DFT results

Formula; Case; Method; Remark; Result
amorphous SiO2 with 4.1 OH/nm²; "reaction O-H* + TaCl5 → O-TaCl4* + HCl at a full inhibitor layer of (dimethylamino)trimethylsilane (bound by SiMe3(NMe2) + H* → SiC3H9* + C2H7N; 2.8 per nm²), less one molecule per cell,, 1.45 nm² surface unit cell, gas-phase pressure of 10 Pa"; transition-state theory on ωB97M-V//r2SCAN+rVV10; "not checked against measurements; one patch of a glass that a learned potential made; the slab has a lower form; with estimated vibrations"; "log10 of the net turnover frequency in s⁻¹ at 250 °C, neglecting competing reactions 0.0; log10 of the net turnover frequency in s⁻¹ at 400 °C, neglecting competing reactions -0.1; log10 of the net turnover frequency in s⁻¹ at 550 °C, neglecting competing reactions -0.2"
aniline adsorbed on amorphous HfO2 with 6.7 OH per nm²; molecularly adsorbed at 0.84 per nm²; RPA@PBEsol//r2SCAN+rVV10; "not checked against measurements; one small patch, and a learned potential made the glass"; ΔE_ads (negative means binding) -1.16 eV
amorphous oxide with a metal composition of In:Ga:Zn = 2:3:1; "Ga atom (bonded to 5 O; 2.74 Å from the defect) at an O vacancy holding one H (charge -1; as H on metal; the missing O was bonded to 1 In and 2 Ga; nearest metals Ga at 1.6 Å, Ga at 2.2 Å, In at 2.5 Å, Ga at 2.7 Å and Ga at 3.5 Å)"; LAK on r2SCAN geometries; "such values missed their lab check; a learned potential made the glass; it may ionize in a larger cell; metals trap two of the electrons, and in HSE06 such forms are almost never as stable as charge +1"; ⁷¹Ga quadrupolar coupling constant C_Q 10.5 MHz
H at the Σ5 (310)[001] symmetric tilt grain boundary in fcc Cu; areal solute density 1.24 atoms/nm²; r2SCAN; this method missed its lab check; strongest-binding-site segregation energy, relative to the most stable site in bulk Cu (negative if bound) -0.23 eV
adsorbed SiH2I2 on clean NiAl(110); molecularly adsorbed at 1.08 per nm²; r2SCAN+rVV10; partly dissociated, with a bond stretched by over 18%; "surface preparation energy (distortion to the adsorption geometry) 0.59 eV; deformation energy of the adsorbate 3.66 eV; interaction energy (E_int) of the distorted fragments, adsorbate and surface -6.41 eV; non-local dispersion part of the adsorption energy -0.61 eV; adsorption-induced change in zero-point energy -0.02 eV; maximum adsorbate vibrational wavenumber (harmonic approximation) 2144 1/cm"
the gas-phase reaction SiCl3(CH2CH2CH3) + SiH(OSiH3)3 → SiHCl2(CH2CH2CH3) + SiCl(OSiH3)3; "second reactant: a molecular model of a hydride; surface modeled: silica"; ωB97X-D3(BJ); -; "length of the reacting Si–Cl bond in the first reactant 2.04 Å; Mayer bond order of the reacting Si-Cl bond in the first reactant 1.20; q_Hirshfeld(Si) in the first reactant 0.36 e; length of the reacting Si–H bond in the second reactant 1.47 Å; Mayer bond order (MBO) of the reactive Si–H bond in the second reactant 0.97; q_Hirshfeld(Si) at the reaction site in reactant 2 0.56 e"
(2×2)-O_hcp/Ru(0001) at θ_O = 0.25; "Cl atom (bonded to Mo; one of 2 alike) of intact adsorbed MoCl5, θ = 0.99 nm⁻²"; r2SCAN ΔSCF on r2SCAN+rVV10 geometries; "not checked against measurements; at best metastable, as a reacted form is lower"; "Cl 2p3/2 binding energy shift relative to Cl bonded to H in gas-phase HCl (work function of the adsorbate-free surface added) -5.21 eV; Cl 2p3/2 binding-energy shift excluding final-state relaxation, relative to Cl bound to H in gaseous HCl and aligned to the vacuum level by adding the adsorbate-free work function -1.28 eV; core-hole screening part of the Cl 2p3/2 CLS relative to Cl bonded to H in an isolated HCl molecule, with the pre-adsorption surface work function added to the binding energy -3.93 eV"
rhombohedral lanthanum aluminate; Pt_i defect; DD-RSH-CAM; "not converged with the cell's size; a lower state may be missing; spin-orbit coupling matters here, and is left out; less sure for a partly filled d or f shell; r2SCAN misplaces the host's 4f levels; a charge may not be stable; the carriers may be the host's own; the host's gap may be too wide; this method missed its lab check"; "(4+/3+) thermodynamic transition level above the valence band edge 0.18 eV; (4+/3+) thermodynamic transition level below the conduction band edge 6.20 eV"
CHF3 adsorbed on Si(100)-(2×1), with one NH2 and one H on each dimer, and every NH2 on the same side of the row; coverage 0.85 per nm², intact; r2SCAN+rVV10; not checked against measurements; ΔE_ads (negative means binding) -0.28 eV
gas-phase ion-pair formation e⁻ + Ge(CH2tBu)Cl3 → Ge(CH2tBu)Cl2⁺ + Cl⁻ + e⁻; -; r2SCAN-D4//ωB97X-D3(BJ); not checked against measurements; thermodynamic energy threshold E_thr at 0 K 7.63 eV
pristine CuO(111) surface; top Cu atom (originally bonded to 3 O) carrying 2 acac (the surface has 2 H on its O atoms), in-plane supercell area: 1.39 nm2; r2SCAN+rVV10; "a state may be metastable; crowded by its periodic images; r2SCAN+rVV10 distorts this crystal's cell"; "Bader partial charge on the copper atom 1.16 e; summed ligand Bader charge -1.38 e; outward displacement of the Cu atom 0.21 Å; shortest bond distance from the Cu atom to the surface 1.91 Å; number of unbroken bonds between the Cu atom and the surface 3"
atomic Cl adsorbed on fluorinated bixbyite In2O3(111), with 10.1 F per nm²; coverage 0.56 per nm²; rev-vdW-DF2//r2SCAN+rVV10; "not checked against measurements; distant slab atoms move, so it may depend on the cell's size; one of several forms of this termination"; "ΔE_ads (negative means binding) -0.80 eV; adsorption energy relative to ½ Cl2 0.61 eV"
the aqueous cleavage of the Si-O bond of SiH2(OSiH3)-OSiH3 (a cluster model of hydrogen silsesquioxane) by H3PO4; 3 further explicit waters, etchant at 1 mol/L, associative path; PBE0-D3(BJ)/SMD//B3LYP-D4; "this method missed its lab check; the change with temperature is unreliable"; "log10(k_Eyring/s⁻¹) per bond at 80 °C with 1 mol/L etchant 1.7; log10(k_Eyring/s⁻¹) per bond at 160 °C with 1 mol/L etchant 1.8"
wurtzite AlN co-doped with Ca (16.7% of cation sites) and V (8.33% of cation sites); cell and ions relaxed to zero stress, single Al36Ca8V4N48 SQS cell; r2SCAN+rVV10; -; "mean BEC of N perpendicular to c -2.62 e; average Born effective charge of N along the c axis -2.73 e"
amorphous oxide with a metal composition of In:Ga:Zn = 10:1:1; O atom (bonded to 3 In and 1 Ga at 2.00 to 2.41 Å), pristine structure from quench run 2; HSE06 on r2SCAN geometries; "such values missed their lab check; a learned potential made the glass"; ¹⁷O quadrupole coupling constant (C_Q) 2.85 MHz
monoclinic P21/c ZrO2 with 3.12% cation-site Ca doping and 1.56% of O sites vacant for charge compensation; epitaxially strained to the (001) plane of the polar phase at +1% biaxial strain, in its own lowest-energy orientation, single Zr31CaO63 SQS; r2SCAN+rVV10; -; "ρ 5.691 g cm⁻³; effective frequency of the polar lattice vibrations 336 1/cm"